crystal & symmetry & theory & energy relative to the composition-weighted average of TaNbP2 and TaNbN2 in their C2 forms [meV per atom] \\
\hline
Ta3Nb3P2N4 & P1 & PBE & 289.0 \\